Calculated properties

H-terminated Si(110) (apart from the reaction site), band of the bend of GeH bonded to Ge and two Si (2 modes per cell) at the reacting site after the step GeH4(g) → GeH3* + H* (at two bonded surface atoms (bare Ge and bare Ge)), 1.3 nm² supercell by r2SCAN+rVV10 (remark: the product may have lower forms) => harmonic wavenumber (intensity-weighted mean) 576 cm-1, harmonic wavenumber with D in place of H 412 cm-1
amorphous indium zinc oxide with an atomic In:Zn ratio of 1:1, O atom (bonded to 3 In and 1 Zn; 3.45 Å from the defect) at an O vacancy (charge +2; the missing O was bonded to 2 In and 2 Zn; nearest metals In at 2.2 Å, Zn at 2.3 Å, Zn at 2.5 Å, In at 2.7 Å and Zn at 2.9 Å) by LAK on r2SCAN geometries (remark: such values missed their lab check; a learned potential made the glass; includes a lasting rearrangement of the glass) => quadrupole coupling C_Q of ¹⁷O -0.89 MHz
bare β-Ga2O3(010), ordered monolayer of the alcohol C18H38O (R-OH → RO* + H*, R = octadecyl, H* on a surface anion), 2.91 molecules per nm², 2 per cell by optB88-vdW on rev-vdW-DF2 geometries (remark: not checked against measurements; the uncoated surface has a lower, rebuilt form) => reaction energy per molecule (from the uncoated surface and the gas, negative if favourable) -4.00 eV
hexagonal La2O3 (P-3m1), F on O's site next to N on O's site, charge -2, at a 6-fold site of O and a 4-fold site of O, C1 symmetry, atom: the defect's N, with 4 La as neighbours by DFT-r2SCAN => single-atom (Einstein) wavenumber (stiffest axis, with all other atoms held) 529 cm-1, single-atom (Einstein) wavenumber (middle axis, with all other atoms held) 420 cm-1, single-atom (Einstein) wavenumber (softest axis, with all other atoms held) 359 cm-1